Computed values

* Cs$_3$MgCl$_5$ (3 0 1) surface (space group I4/mcm, #140): r2SCAN+rVV10 specific surface energy 0.26 J/m2
* RbPb$_2$I$_4$Br (space group I4/mcm, #140): vdW-DF3-opt2 mass per unit volume 6.14 g/cm3, energy relative to competing phases -3 meV per atom
* CuSi$_2$P$_3$ (0 1 0) surface (space group Cc, #9), slab: large: the study of adsorption in HSE06+D4 (starting from r2SCAN's structures) CO adsorption energy (HSE06+D4) -0.72 eV
* HgXe$_{35}$ (11$\bar{2}$3) surface (space group P$\bar{6}$m2, #187): r2SCAN+rVV10 specific surface energy 0.07 J/m2
* palmierite-type Sr$_3$V$_2$O$_8$ (0001) surface: r2SCAN meta-GGA H$_2$O adsorption energy -0.87 eV
* Li$_2$PrAlO$_4$ (space group I$\bar{4}$2m, #121): DFT-LDA G 66 GPa, elastic modulus 172 GPa
* Ac$_4$AsSe$_3$ (space group Pm$\bar{3}$m, #221): r2SCAN meta-GGA G 35 GPa, elastic modulus 89 GPa
* Be2GaGe2N5 (space group C2221): r2SCAN meta-GGA E$_f$ -0.72 eV atom⁻¹
* Rb12Na5MoBi5Cl (space group Amm2): r2SCAN+rVV10 E$_f$ -0.38 eV atom⁻¹
* Zn$_2$Ge$_3$O$_8$ (0 1 0) surface (space group C2/c, #15): r2SCAN meta-GGA specific surface energy 1.15 J/m2
* ordered Ta$_{0.5}$Nb$_{0.5}$Si$_2$ (space group P6$_2$22, #180): r2SCAN+rVV10 bulk elastic modulus 193 GPa
* KTaO$_2$ (space group P6$_3$/mmc, #194): HSEsol atomic volume 12.2 Å³/atom